## AuCaLaSi3 (No. 38)
PBEsol results
remark: doubtful
density of states N(E) averaged over approximately E_F ± 0.4 eV: 0.407 states/eV per atom

## pyrite-type palladium diantimonide, -3% uniaxial strain along [110]
PBEsol results
density of states N(E) averaged over approximately E_F ± 0.4 eV: 0.331 states/eV per atom
total energy per atom referenced to zero strain: 4.404 meV/atom
uniaxial stress (+ tensile, − compressive): -2.078 GPa

## Al6CoNiRu4 (No. 65)
optB86b-vdW results
remark: doubtful
density of states N(E) averaged over approximately E_F ± 0.4 eV: 0.509 states/eV per atom
spin polarization P close to the Fermi level: -11.47 %

## CN2Zr3 (No. 12), C2/m order with 44% unlike pairs
vdW-DF-cx results
density of states N(E) averaged over approximately E_F ± 0.4 eV: 0.282 states/eV per atom

## As3BGaSc (No. 186)
vdW-DF-C09 results
density of states N(E) averaged over approximately E_F ± 0.4 eV: 0.460 states/eV per atom

## ordered Hf0.5Zr1.5MoN3 (No. 164), -1% biaxial strain in the (11-20) plane
PBE results
density of states N(E) averaged over approximately E_F ± 0.4 eV: 0.414 states/eV per atom

## Al3AsB3N5 (No. 156)
LDA results
remark: doubtful: the cells may differ in a second way, such as a distortion that only some of them made, so their differences needn't come from the stated change
density of states N(E) averaged over approximately E_F ± 0.4 eV: 0.096 states/eV per atom

## Al2C4Ta3Zr3 (No. 156), on the lattice of Ti3Ta3Al2C4
r2SCAN+rVV10+SOC results
density of states N(E) averaged over approximately E_F ± 0.4 eV: 0.307 states/eV per atom

## HfN3W2 (No. 10)
AM05 results
density of states N(E) averaged over approximately E_F ± 0.4 eV: 0.522 states/eV per atom

## antiperovskite CFe3Ga, no spin
PBEsol results
remark: doubtful
density of states N(E) averaged over approximately E_F ± 0.4 eV: 1.272 states/eV per atom

## Ge3Mo5 (No. 140), -1.6% biaxial strain in the (001) plane
r2SCAN results
density of states N(E) averaged over approximately E_F ± 0.4 eV: 0.619 states/eV per atom
total energy per atom referenced to zero strain: 11.34 meV/atom
average in-plane stress (tensile positive): -7.841 GPa

## N7V5W2 (No. 187)
PBEsol results
density of states N(E) averaged over approximately E_F ± 0.4 eV: 0.340 states/eV per atom

## K3W4O12 (Im-3m), +1% uniaxial strain along [001]
PBEsol results
density of states N(E) averaged over approximately E_F ± 0.4 eV: 0.175 states/eV per atom
total energy per atom referenced to zero strain: 1.840 meV/atom
uniaxial stress (+ tensile, − compressive): 4.748 GPa

## Na2S6TeV3 (No. 189)
LDA results
density of states N(E) averaged over approximately E_F ± 0.4 eV: 0.388 states/eV per atom

## ordered Zr0.5Ti0.5N (No. 10)
RPBE results
density of states N(E) averaged over approximately E_F ± 0.4 eV: 0.397 states/eV per atom

## CuFeNiPd (No. 25)
PBE results
density of states N(E) averaged over approximately E_F ± 0.4 eV: 0.910 states/eV per atom
spin polarization P close to the Fermi level: -63.86 %
max. atomic spin moment m_s: 3.198 μB

## Ta3Nb3V2N8 (P3m1)
PBEsol results
density of states N(E) averaged over approximately E_F ± 0.4 eV: 0.135 states/eV per atom

## HfTi5N6 (P2/m), -3.6% biaxial strain in the (001) plane
LDA results
density of states N(E) averaged over approximately E_F ± 0.4 eV: 0.367 states/eV per atom

## AlC2Ta3 MAX phase, +3% uniaxial strain along [0001], other dimensions held
PBE results
density of states N(E) averaged over approximately E_F ± 0.4 eV: 0.184 states/eV per atom

## As (Cmce), at 2 GPa
optB88-vdW results
density of states N(E) averaged over approximately E_F ± 0.4 eV: 0.085 states/eV per atom

## tetragonal pentatantalum trisilicide, +0.5% biaxial strain in the (110) plane
r2SCAN results
density of states N(E) averaged over approximately E_F ± 0.4 eV: 0.343 states/eV per atom
total energy per atom referenced to zero strain: 1.064 meV/atom
average in-plane stress (tensile positive): 2.172 GPa

## Co8MoNbTa2 (No. 156), -0.8% uniaxial strain along [0001]
PBEsol results
density of states N(E) averaged over approximately E_F ± 0.4 eV: 1.488 states/eV per atom
spin polarization P close to the Fermi level: -10.38 %
max. atomic spin moment m_s: 1.053 μB

## GeHfS8Zr2 (No. 25)
PBEsol results
density of states N(E) averaged over approximately E_F ± 0.4 eV: 0.345 states/eV per atom

## Ag5Al5Cu2 (No. 156), +4.5% shear strain between [1-100] and [11-20]
LDA results
density of states N(E) averaged over approximately E_F ± 0.4 eV: 0.329 states/eV per atom

## Pt2TeSe3 (P2/m), +2% biaxial strain in the (001) plane
r2SCAN+D3(BJ) results
remark: doubtful
density of states N(E) averaged over approximately E_F ± 0.4 eV: 0.248 states/eV per atom

## AgAu2 (No. 65)
TPSS results
density of states N(E) averaged over approximately E_F ± 0.4 eV: 0.267 states/eV per atom

## Br4P4V5 (No. 8), +1% biaxial strain in the (001) plane
PBE results
density of states N(E) averaged over approximately E_F ± 0.4 eV: 0.592 states/eV per atom
total energy per atom referenced to zero strain: 0.905 meV/atom
average in-plane stress (tensile positive): 0.854 GPa

## Cr4FeMgO8 (No. 44), +0.75% uniaxial strain along [100]
PBEsol results
remark: doubtful
density of states N(E) averaged over approximately E_F ± 0.4 eV: 0.233 states/eV per atom
spin polarization P close to the Fermi level: -97.61 %

## AsBaCo2O8P (No. 146), -1% biaxial strain in the (0001) plane
PBE results
remark: doubtful
density of states N(E) averaged over approximately E_F ± 0.4 eV: 0.316 states/eV per atom
spin polarization P close to the Fermi level: -99.49 %

## In6NP3Sb2 (No. 156), -2.4% uniaxial strain along [1-100], other dimensions held
PBE results
remark: doubtful: the k-mesh, or the interpolation on it, may be too coarse
density of states N(E) averaged over approximately E_F ± 0.4 eV: 0.098 states/eV per atom

## monoclinic Nb6C5 (C2/m), +1.2% biaxial strain in the (001) plane
PBEsol results
density of states N(E) averaged over approximately E_F ± 0.4 eV: 0.348 states/eV per atom
total energy per atom referenced to zero strain: 4.854 meV/atom
average in-plane stress (tensile positive): 5.807 GPa

## CoFe2Pt (No. 38)
LDA results
density of states N(E) averaged over approximately E_F ± 0.4 eV: 1.192 states/eV per atom
spin polarization P close to the Fermi level: -32.94 %
max. atomic spin moment m_s: 2.639 μB